First-principles data

HSE06 predicts that neutral antisite copper on the palladium sublattice in ZrTiPd$_{2}$Cu$_{2}$Al$_{2}$ (space group P-4m2, tetragonal) (supercell size: 32 atoms, reference: pure elements) (remark: doubtful: it includes the strain energy of another functional's geometry) has an energy of formation of 1.20 eV.
vdW-DF2 gives CoPt$_{2}$Ni$_{2}$Si$_{4}$(11-20) surface (space group P3m1, trigonal) (7.8 Å thin film) a WF of 4.97 eV.
rVV10 gives a neutral vacant selenium site (site 3 of 3) in HfTaSe$_{3}$Te (space group P3m1, trigonal) (supercell size: 24 atoms, reference: pure elements) an energy of formation of 3.28 eV.
HSE06 gives KRh$_{2}$As$_{2}$(100) surface (space group I4/mmm, tetragonal) (7.9 Å thin film) a theoretical bandgap of 0.00 eV.
PET-OMat-S (machine-learned potential) gives Co$_{2}$Pt$_{3}$Ni$_{4}$ (space group C2/m, monoclinic) a Hill-averaged shear modulus G$_{H}$ of 88.78 GPa, an E$_{Hill}$ of 230.9 GPa, a Poisson's ratio (Voigt–Reuss–Hill average) of 0.301, a polycrystalline longitudinal elastic wave velocity v$_{l}$ of 4.753 km s⁻¹, a shear sound speed (polycrystalline) of 2.538 km s⁻¹ and a θ$_{D}$^el of 363.2 K.
HSE06 predicts that neutral antisite strontium on the platinum sublattice in BaSrPtZn (space group R3m, rhombohedral) (supercell size: 28 atoms, reference: pure elements) (remark: doubtful: it includes the strain energy of another functional's geometry) has an energy of formation of 4.37 eV.
r²SCAN predicts that a neutral In vacancy (7-fold site) in Co3In7 (space group Im-3m) (40-atom cell) has a density of electronic states g(E) within roughly 0.4 eV on either side of the Fermi level of 0.501 states/eV per atom, a spin polarization P close to the Fermi level of -43.28 %, a total magnetic moment per cell of 13.7 μ_B and a max. atomic spin moment m$_{s}$ of 1.713 μ_B.
r²SCAN+D3(BJ)-ATM gives a neutral vacant germanium site in a sheet of Ge$_{2}$PtS$_{2}$Te$_{2}$ (periodic cell with 35 atoms) (remark: doubtful) an IP of 5.19 eV.